C8H10S4 (space group P2_1) / HSE06+D3 / mean first-shell distance ⟨R⟩ for the S site 1.765 Å
LaYNi2Ge4 (space group Amm2), +1.5% biaxial strain in the (001) plane / BLYP / DOS near E_F (about ±0.2 eV) 0.463 states/eV per atom
TiCoCu (space group I4mm) / r²SCAN-L / DOS near E_F (about ±0.2 eV) 0.688 states/eV per atom / average electron speed at the Fermi level 2.380 10⁵ m/s / spin polarization P close to the Fermi level -38.50 % / largest on-site spin moment 0.790 Bohr magnetons
MgHg2Zn3Te6 (space group P3m1), -3.6% biaxial strain in the (10-10) plane / DFT-LDA / calculated E_g (direct) 0.313 eV
TiSn2O6 (space group P-31m), P-31m order with 33% unlike pairs / SCAN / calculated band gap 2.49 eV
CaO6V3 (space group R3m) / PBE+U / mean atomic volume 10.9 Å3/atom
GeNaP (space group P6_3mc) / PET-MAD-S 1.6 (machine-learned potential) / polycrystalline shear modulus in the Voigt-Reuss-Hill approximation 28.72 GPa / modulus of elasticity (Hill average) 70.44 GPa / single-crystal elastic constant C11 103.9 GPa / single-crystal elastic constant C12 24.32 GPa / single-crystal elastic constant C13 18.98 GPa / single-crystal elastic constant C33 64.64 GPa
Ge7HfN8O4 (space group Imm2) / HSE / ρ 5.306 g/cm^3 / average nearest-neighbour interatomic distance 1.830 Å / unit-cell parameter a 5.225 Å / cell length b 10.44 Å / c-axis length 9.898 Å / mean bond length between the Ge site and its 5 nearest neighbours 1.921 Å
Co4RuSi5 (space group Cmmm) / vdW-DF2 (remark: doubtful: it includes the strain energy of another functional's geometry) / formation energy 0.04 eV/atom
HgMg2S4Zn (space group P3m1) / TPSS / hole effective mass (harmonic mean over directions) 0.460 m_e
ClCs2CuI5Mn (space group Fmm2), spin spiral, turn angle 120° / GGA-PBEsol / net magnetization 0.00 μ_B/atom
PdPt6 (space group C2/m) / GGA-PBEsol / formation energy -0.01 eV/atom
AsBiLu4Sb2 (space group R3m), R3m configuration, 30% heteroatomic pairs / PET-OMAD-S (machine-learned potential) (remark: doubtful: it relaxed to a cell whose proportions differ from the given one's by over 8%) / S-wave velocity of the polycrystalline material 1.437 km s⁻¹ / Debye temperature from elastic constants 160.8 K
Mo2IrO6 (space group P-3m1) / r²SCAN (remark: not the ground state) / bulk elastic modulus 296 GPa
CrV2CN2 (space group Fmmm), -0.5% biaxial strain in the (001) plane / HSE / DOS near E_F (about ±0.4 eV) 0.204 states/eV per atom / spin polarization P close to the Fermi level 11.68 % / largest on-site spin moment 2.047 Bohr magnetons
Fe13Ge3 (space group Pm-3m), uniaxial strain ∥ [111]: +1.5% / GGA-PBEsol / unit-cell parameter a 5.644 Å / ρ 8.719 g/cm^3 / average nearest-neighbour interatomic distance 2.425 Å / shortest Fe–X distance (X in the first shell) 2.412 Å / longest Fe–X distance (X = first-shell neighbor) 2.494 Å / avg. transverse strain ε_T -0.292 %; vs measured: unstrained Fe13Ge3 (Pm-3m): a = 5.763 Å
CdPbSeTe (space group P4/mmm) / MS-B86bl / DOS near E_F (about ±0.2 eV) 0.157 states/eV per atom / average electron speed at the Fermi level 6.314 10⁵ m/s
FeNiSn (space group F-43m) / PET-OMat-S (machine-learned potential) (remark: without LO-TO splitting) / highest-frequency Γ mode without LO–TO splitting 231 cm⁻¹
CuSb2Sn (space group I-42d), biaxially strained by -1.5% in the (001) plane / DFT-LDA / DOS near E_F (about ±0.2 eV) 0.516 states/eV per atom
Co2CuPt (space group Pmmm) / SOGGA / DOS near E_F (about ±0.2 eV) 1.092 states/eV per atom / average electron speed at the Fermi level 2.650 10⁵ m/s / spin polarization P close to the Fermi level -69.95 % / largest on-site spin moment 1.701 Bohr magnetons / E_MAE (easy axis > 0) 0.306 meV atom⁻¹ / K_MCA (> 0 for an easy axis) 4.137 MJ/m³
BrLaNb2NiO7 (space group P4/mmm) / GGA-PBEsol / DOS near E_F (about ±0.4 eV) 0.167 states/eV per atom
CaF6Mn (space group R-3) / revPBE0 (remark: doubtful: it relaxed to a cell whose proportions differ from the given one's by over 8%) / mean atomic volume 16.4 Å3/atom
RhS4Se2V2 (space group P3m1) / HSE / largest on-site spin moment 1.199 Bohr magnetons
Na2MnF6 (space group P-31m), spins alternating (11-20) planes / PBEsol+SOC / largest on-site spin moment 2.686 Bohr magnetons / maximum absolute site-resolved orbital moment m_orb 0.024 Bohr magnetons
GaPd2Zr (space group P6_3/mmc) / r²SCAN / formation energy -0.80 eV/atom
MgPbSn2Te4 (space group Cmmm) / r²SCAN+rVV10 (remark: doubtful: it includes the strain energy of another functional's geometry) / formation energy -0.50 eV/atom
Cd2Mg3Te6Zn (space group P3m1) / MACE-MPA-0+D3(BJ) (machine-learned potential) / bulk elastic modulus 41 GPa
CdIn2SiO6 (space group R-3) / HSE / unit-cell parameter a 5.439 Å / c-axis length 13.32 Å / ρ 6.801 g/cm^3 / average nearest-neighbour interatomic distance 1.912 Å
Ge3N8Si3 (space group R3), uniaxial strain ∥ [0001]: +1.5% / GLLB-SC / electron effective mass 0.34 m_e
C4H5N3Se (space group P-1) / HSE06+D3 / calculated E_g (direct) 4.733 eV
NiTa3 (space group Pm-3n) / HSE / calculated band gap 0.00 eV
AsC2Hf4S (space group P-6m2) / MS-PBEl / mean atomic volume 15.2 Å3/atom